DFT results

the gas-phase dissociative electron attachment e⁻ + AsOCl → AsCl + O⁻ by B2GP-PLYP-D3(BJ)//ωB97X-D3(BJ) (remark: not checked against measurements) → thermochemical threshold at 0 K 3.82 eV
reaction SnHI(g) + e⁻ → SnI(g) + H⁻(g) by r²SCAN-D4//ωB97X-D3(BJ) (remark: not checked against measurements) → thermochemical threshold at 0 K 1.73 eV
gas-phase dissociative electron attachment e⁻ + Cu(NHMe) → Cu + NHMe⁻ by r²SCAN-D4//ωB97X-D3(BJ) (remark: not checked against measurements) → thermochemical threshold at 0 K 1.92 eV
electron-impact cracking of WFCl5 gas to WFCl4⁺ + Cl + 2e⁻ by ωB97M-V//ωB97X-D3(BJ) (remark: not checked against measurements) → thermochemical threshold at 0 K 10.82 eV
the gas-phase ion-pair formation e⁻ + Sb(OH) → Sb⁺ + OH⁻ + e⁻ by B2GP-PLYP-D3(BJ)//ωB97X-D3(BJ) (remark: not checked against measurements; an atom's spin-orbit lowering may be too small) → thermochemical threshold at 0 K 9.90 eV
gas-phase dissociative ionization e⁻ + SnMe3(OCH2CF3) → SnMe2(OCH2CF3)⁺ + CH3 + 2 e⁻ by ωB97M-V//ωB97X-D3(BJ) (remark: not checked against measurements) → thermochemical threshold at 0 K 9.49 eV
gas-phase ion-pair formation e⁻ + Ta(OMe)5 → Ta(OMe)4⁺ + OCH3⁻ + e⁻ by PBE0-D3(BJ)//ωB97X-D3(BJ) (remark: not checked against measurements) → thermochemical threshold at 0 K 7.34 eV
electron-attachment-induced fragmentation of vapor-phase CHF2O into HCOF⁻ and neutral F, parent molecule: difluoromethoxy radical by PBE0-D3(BJ)//ωB97X-D3(BJ) (remark: not checked against measurements) → thermochemical threshold at 0 K 1.77 eV
gas-phase dissociative ionization e⁻ + SnMeCl2 → SnMeCl + Cl⁺ + 2 e⁻ by PBE0-D3(BJ)//ωB97X-D3(BJ) (remark: not checked against measurements) → thermochemical threshold at 0 K 15.56 eV
the gas-phase dissociative electron attachment e⁻ + NFCl → NF + Cl⁻ by PBE0-D3(BJ)//ωB97X-D3(BJ) (remark: not checked against measurements) → thermochemical threshold at 0 K -1.44 eV
gas-phase DEA channel RhO(OH) + e⁻ → RhO + OH⁻ by CCSD(T)//ωB97X-D3(BJ) (remark: not checked against measurements; some of this molecule's thresholds have a large triples correction) → thermochemical threshold at 0 K 1.46 eV
the gas-phase dissociative electron attachment e⁻ + AsH2(OEt) → AsH2 + OEt⁻ by r²SCAN-D4//ωB97X-D3(BJ) (remark: not checked against measurements) → thermochemical threshold at 0 K 1.09 eV